[GGA-PBEsol] Y5P4Sb (space group R-3m): theoretical band-gap energy = 0.00 eV